DFT results

According to PBEsol, Ti3ZnC2 (P63/mmc) has a bulk modulus of 157 GPa.
At the r2SCAN+U level, Zn4CoO5 (P3m1) shows a bulk modulus of 149 GPa.
At the r²SCAN level, SrMgF4 (C2/c, monoclinic) shows a bulk modulus of 76 GPa.
At the r2SCAN+rVV10 level, Ag2GaBSe4 (P1, triclinic) shows a bulk modulus of 58 GPa.
According to r²SCAN, antifluorite K2O (Fm-3m) has a bulk modulus of 32 GPa.
In the lab, CuGaTe2 (I-42d) shows a bulk modulus of 44 GPa (chalcopyrite). According to r2SCAN+rVV10, chalcopyrite CuGaTe2 has a bulk modulus of 58 GPa.
According to r2SCAN+U+rVV10, Cr3MoO6 (R3) has a bulk modulus of 228 GPa.
According to r2SCAN+rVV10, AgInI4 (I-4, tetragonal) has a bulk modulus of 12 GPa.
At the r²SCAN level, K3Li3P2 (P3m1) shows a bulk modulus of 16 GPa.
At the r2SCAN+U level, β-MgMoO4 (C2/m) shows a bulk modulus of 94 GPa.
According to r2SCAN+U, NiAl2O4 (Imma) has a bulk modulus of 208 GPa.
According to r²SCAN, NaMgRhH6 (F-43m, cubic) has a bulk modulus of 54 GPa.
At the r²SCAN level, behierite (TaBO4) shows a bulk modulus of 299 GPa.
According to r²SCAN, Sc3GaN (Pm-3m, cubic) has a bulk modulus of 119 GPa.
At the r2SCAN+U level, Fe7Ti5O18 (P1) shows a bulk modulus of 189 GPa.
At the r²SCAN level, Mg5Se4S (R-3m, rhombohedral) shows a bulk modulus of 69 GPa.